First-principles data

Calculations on a Ga atom (bonded to 5 O; 3.35 Å from the defect) at an O vacancy holding two H (charge 0; as two H on metals; the missing O was bonded to 2 In, 1 Ga and 1 Zn; nearest metals Zn at 2.1 Å, In at 2.2 Å, Ga at 2.3 Å, In at 2.4 Å and In at 3.3 Å) in In-Ga-Zn oxide (amorphous, 1:2:1 metal atomic ratio) with HSE06 on r2SCAN geometries (remark: such values missed their lab check; a learned potential made the glass) yield a ⁷¹Ga QCC (C_Q) of -20.1 MHz. With RPBE on r2SCAN geometries, we obtain for vacancy-mediated K diffusion in HfN (Fm3̄m) (occupying the Hf lattice site, associated with a missing Hf atom) (remark: not checked against measurements) a solute–vacancy binding enthalpy at 0 K (positive when the pair is bound) of 0.03 eV. With ωB97X-D3(BJ), we obtain for an intermediate of the gas-phase silylation Rh(MeCp)(chd) + SiH4 → Rh(SiH3)(chd) + MeCpH (singlet, whose only reacting bonds are the old Rh-C and the new Rh-Si, off the path; MeCpH: 1-methylcyclopentadiene, chd: 1,3-cyclohexadiene) a d(H–C) for the bond formed by the reaction of 2.83 Å and a MBO(H–C) for the bond formed during the reaction of 0.06. Calculations on a Si atom (bonded to 2 H and 2 N, and to 2 Cu of the surface) of intact adsorbed SiH2(NMe2)2 on adsorbate-free Cu (111) facet (surface concentration Γ = 1.14 nm⁻²) with r2SCAN ΔSCF on r2SCAN+rVV10 geometries (remark: its lab check passed, but had no case like this) yield a binding energy of the Si 2p3/2 photoemission line (zero at the Fermi level, calibrated using one measured line) of 100.80 eV. Calculations on Re diffusion along the Σ9 (221)[1-10] symmetric tilt grain boundary in fcc Ir with RPBE (remark: the same calculation in r2SCAN missed its lab check) yield a migration energy of the substitutional rhenium–iridium vacancy complex along [11̄0] of 1.95 eV, a migration energy of the substitutional rhenium–iridium vacancy complex along [114̄] of 1.95 eV, an E_m of the Re interstitial/interstitialcy along [11̄0] of 1.61 eV and an E_m of the Re interstitial/interstitialcy along [114̄] of 1.96 eV. With ωB97M-V/SMD//B3LYP-D4, we obtain for the aqueous oxidation of the Si-Ge bond of SiH3-GeH3 (a cluster model of SiGe) by ClO⁻ (3 further explicit waters, etchant at 1 mol/L, one-step oxidation) (remark: this method missed its lab check; only the oxidant's O transfer was searched, and its Cl transfer may be much faster; ωB97M-V's barriers for Ge and SiGe are far above those from measured etch rates) a ΔG‡ component at 25 °C from the electronic energy in vacuum of -48.8 kJ mol⁻¹, a continuum solvation component of the Gibbs free energy barrier at 25 °C of 47.3 kJ mol⁻¹, a zero-point vibrational energy (ZPVE) contribution to the Gibbs energy of activation at 25 °C of 9.5 kJ mol⁻¹, a finite-temperature enthalpy correction to the Gibbs free energy barrier (without ZPVE) at 25 °C of -2.1 kJ mol⁻¹ and an entropic contribution (−TΔS‡) to the Gibbs free energy of activation at 25 °C of 56.1 kJ mol⁻¹. With rev-vdW-DF2, we obtain for the reaction SiH3N(CH3)2* → N(CH3)2* + SiH3* on Si-terminated NbSi2(10-12) precovered with 3.9 N(CH3)2 per nm² (in-plane cell area 1.53 nm²) (remark: this method missed its lab check on clean surfaces' barriers; the layer rearranges into a higher form than its reference, and a lower one may exist; the barrier may be far too high, as the top wasn't joined to the reactant; a lower path, on which other bonds change too, may exist; no saddle, as the path falls straight to the products) a highest energy on the proposed pathway, relative to the vapor-phase reactant of 0.78 eV. With r2SCAN+rVV10, we obtain for a wurtzite-phase Al₀.₈₆Sc₀.₁₄N (0001) layer between two grounded Co (0001) contacts (8 cation planes thick, ordered alloy with zigzag chains of the rarer cation, hcp Co strained to fit the film, abrupt single-domain model, at the interface that the polarization points away from) (remark: not checked against measurements; an electrode reconstructed) an area-normalised count of contacts from film nitrogen to electrode cobalt of 19.7 per nm², a closest N(film)···Co(electrode) contact of 2.04 Å, a mean separation of film N and electrode Co atoms in contact across the interface of 2.16 Å, an area-normalised count of contacts from film aluminum to electrode cobalt of 16.4 per nm², a closest Al(film)···Co(electrode) contact of 2.54 Å and a mean separation of film Al and electrode Co atoms in contact across the interface of 2.73 Å. Calculations on a w-Al₀.₆₇Sc₀.₃₃N(0001) capacitor (W(110) electrodes, shorted, V = 0) (8 cation planes thick, ordered alloy with zigzag chains of the rarer cation, bcc W strained to fit the film, abrupt single-domain model, with 1/3 N added for each outermost cation at its top interface, at the bottom electrode) with RPBE on r2SCAN+rVV10 geometries (remark: the same calculation in r2SCAN+rVV10 missed its lab check; includes any change in the interface's bonding) yield an electron barrier change ΔΦ_n upon polarization switching (away from the electrode minus toward it) of -0.50 eV. Calculations on randomly located silicon vacancy defects (V_Si) in TiSi (Pnma) (defect concentration 24% on the Si sublattice, 12.0 per 100 sites overall, FM starting configuration) with DFT (PBEsol) (remark: the lattice partly rebuilt itself on relaxing; a cell changed shape, which a film might not allow; not fully relaxed; relaxed without spin) yield a closest Si···Si contact of 2.29 Å, a closest Si···Ti contact of 2.39 Å and a closest Ti···Ti contact of 2.57 Å. With r2SCAN+rVV10, we obtain for the band of the O-H stretch of hydrogen-bonded OH bonded to Si (one mode per cell) at the reacting site before the step Hf-O-H* + Hf(NMe2)4 → Hf-O-Hf(NMe2)3* + HNMe2 (earlier: HfCl4 binds at O-H and loses Cl as HCl, then H2O replaces the grafted group's Cl with OH, releasing HCl (three times)) on α-cristobalite SiO2(101) with 4.9 single silanols per nm² (1.6 nm² cell) (remark: such values missed their lab check in r2SCAN+rVV10) a ν̃_harm of 3357 cm^-1 and a harmonic wavenumber after deuteration (H → D) of 2453 cm^-1. Calculations on Al(CH3CH(CH2)CH3)Cp adsorbed on Al/Cu-terminated θ-CuAl2(101) with optB88-vdW//rev-vdW-DF2 (remark: the same calculation in rev-vdW-DF2 missed its lab check) yield a formation energy referenced to solid Al and gas-phase CH₄ and H₂ of 7.09 eV. Calculations on the reaction AsH3(g) → AsH2* + H* (dissociative adsorption; AsH2 goes to the Ga adatom and H to the N rest atom) at an adatom and the nearest rest atom (bare Ga and bare N) on clean GaN(0001̄) 2x2, Ga adatom model (A = 1.05 nm² per surface cell) with r2SCAN+rVV10 (remark: this method missed its lab check on barriers; no saddle was found; the barrier from the intact adsorbed state is unknown) yield an E_a from the start of the path of 0.00 eV. Calculations on a single HCl molecule on freestanding single-layer 1H-MoS₂ with a one-ring pore removing three Mo and three S columns (dissociated, with chemical bonding to the sheet) with r2SCAN+rVV10 (remark: one such state, which may not be the lowest) yield an out-of-plane distance of the mass center from the middle plane of the sheet of 0.31 Å, an in-plane distance from the molecule's centre of mass to the defect centre of 1.29 Å, a Bader charge of the molecule's atoms together of -0.53 e, a min. r(Cl_mol···Mo_sheet) of 2.32 Å, a min. r(H_mol···S_sheet) of 1.35 Å and a Cl-H distance between the molecule's formerly bonded atoms of 2.369 Å. Calculations on a surface Zn atom (bonded to 3 O, and to F of the adsorbate; level with the adsorbate-free surface's top heavy atom) beside reacted ClF3 (split into ClF2 (on O and Zn) and F (on Zn)) on clean wurtzite ZnO(101̄0) (surface concentration Γ = 0.75 nm⁻²) with r2SCAN ΔSCF on r2SCAN+rVV10 geometries (remark: its lab check passed, but had no case like this; other products may be lower) yield a Zn 2p3/2 binding energy shift relative to the substrate peak of 0.16 eV, a Zn 2p3/2 initial-state shift vs. the substrate line of -0.22 eV and a final-state term of ΔE_B(Zn 2p3/2) relative to the substrate peak of 0.38 eV. Calculations on an In atom (with a share of the trapped electrons; neighbours O at 2.13, 2.19, 2.30, 2.35 and 2.58 Å; nearest metal In at 3.20 Å; 2.01 Å from the defect) at an O vacancy (charge 0; the missing O was bonded to 4 In; nearest metals In at 1.8 Å, In at 2.0 Å, In at 2.4 Å, In at 2.7 Å and In at 3.9 Å) in amorphous In-Ga-Zn oxide (In:Ga:Zn = 10:1:1) with LAK ΔSCF on r2SCAN geometries (remark: not checked against measurements; a learned potential made the glass) yield an In 3d core-level shift (CLS) from the mean In binding energy in the pristine film of 0.06 eV. With r2SCAN meta-GGA, we obtain for one H substituting for O in amorphous Ga-Sn-Zn oxide (Ga:Sn:Zn = 1:2:4) (q = -1, H–Ga = 1.60 Å, H–Zn = 1.76 Å, nearest O at 2.56 Å from H) (remark: a learned potential made the glass; this method's wavenumbers just missed their lab check) an ω_max of H (harmonic) of 1836 cm^-1 and a QTAIM charge of H of -0.45 e. Calculations on an extra Ni atom in amorphous SiOCN with 11% H (charge +1, mean over cells' lowest sites) with r2SCAN meta-GGA (remark: the glass is a bond-switching model) yield a Bader effective charge of Ni, positive for electron loss of 0.69 e and a net spin moment of 1 μ_B. With r2SCAN-D4/SMD//B3LYP-D4, we obtain for H₃O⁺-mediated Ta–O bond hydrolysis in TaO(OH)₂–OTaO(OH)₂ (Ta₂O₅ cluster model) in aqueous solution (4 additional explicit water molecules, 1 M etchant, hydrolysis) (remark: this method missed its lab check; includes the metal's uptake of water; the metal may hold too few waters; forms with a further bridge, which can be much lower, were left out) a Gibbs free energy of association of the separated reactants into the reactant complex at 25 °C of -109.8 kJ mol⁻¹, a transition-state Gibbs energy with respect to the separated reactants (Ta–O scission, 25 °C) of -46.1 kJ mol⁻¹ and a Gibbs free energy of the product complex relative to the separated reactants at 25 °C of -75.3 kJ mol⁻¹. Calculations on an O atom (neighbours Ga at 1.88 Å (which has 4 O), In at 2.13 Å (5 O), In at 2.17 Å (6 O); 2.78 Å from the defect) at an O vacancy (charge +2; the missing O was bonded to 2 In, 1 Ga and 1 Zn; nearest metals In at 2.0 Å, Zn at 2.0 Å, In at 2.4 Å, Ga at 2.6 Å and Ga at 3.6 Å) in amorphous In-Ga-Zn oxide (In:Ga:Zn = 2:3:1) (1 eV broadening, energy scale calibrated to ZnO's measured peak) with LAK with a full core hole on r2SCAN geometries (remark: such values missed their lab check; a learned potential made the glass) yield an onset energy of the oxygen K-edge NEXAFS spectrum at the 0.25 Mb level of 531.27 eV, an intensity-weighted mean energy of the O K-edge absorption (528–548 eV) of 538.41 eV, an O K-edge XANES peak energy (peak 1 of 4) of 532.9 eV, an O K-edge XAS peak position (peak 2 of 4) of 535.0 eV, an O K-edge photoabsorption peak location (no. 3 of 4) of 537.9 eV and a 4th peak energy in O K-XANES (of 4 peaks) of 545.0 eV. Calculations on a polar o-phase (Pca21) Hf₀.₅Zr₀.₅O₂ (111) film with 5 layers of metal ions and vacuum on both sides (P ∥ c, alternating Hf/Zr planes, 4 H₂O(ads) per face and 1 H⁺ moved (P+ face → P− face) per 45 Å²) with LDA on r2SCAN+rVV10 geometries (remark: not checked against measurements; some molecules are loosely bound and turn easily; sensitive to the arrangement of H) yield an E_vac(P+ face) − E_vac(P− face) of 0.96 eV. Calculations on diffusion of the pair of substitutional Cl and a vacancy on Ni sites along the coincidence interface of NiAl(110) with O-terminated α-quartz SiO2(0001) (15:8 surface unit cells, twist angle 30°, in-plane strain in SiO₂ of 2.9% and 0.8%) with DFT (PBEsol) (remark: the same calculation in r2SCAN missed its lab check; an idealized interface) yield a defect segregation energy with respect to bulk NiAl (negative = bound) of -5.26 eV. Calculations on the reaction S-H* + WF6 → S-WF5* + HF (first ligand exchange) on zinc-blende ZnS(110), with one H2S for each top Zn, a third of them split into SH and H (1.22 nm² cell) with transition-state theory on RPBE//r2SCAN+rVV10 (remark: r2SCAN+rVV10 missed its lab check on barriers; the reference surface relaxed to a lower form) yield a base-10 logarithm of the per-site rate (s⁻¹, per free site) of barrier crossing from the gas at 1 Torr and 100 °C of -21.0, a base-10 logarithm of the per-site rate (s⁻¹, per free site) of barrier crossing from the gas at 1 Torr and 200 °C of -16.5, a base-10 logarithm of the per-site rate (s⁻¹, per free site) of barrier crossing from the gas at 1 Torr and 300 °C of -13.5 and a base-10 logarithm of the per-site rate (s⁻¹, per free site) of barrier crossing from the gas at 1 Torr and 400 °C of -11.3. Calculations on B on Al's site next to Zr on Al's site in wurtzite AlN (P63mc) (charge +1, C1 symmetry, local vibrational mode: the highest of 3 found about its light atoms, in a phonon gap) with RPBE at r2SCAN's lattice (remark: its lab check passed, but had no case like this; the structure may be metastable in r2SCAN; the defect has a further local mode, which wasn't calculated) yield a ν_harm of 624 cm^-1.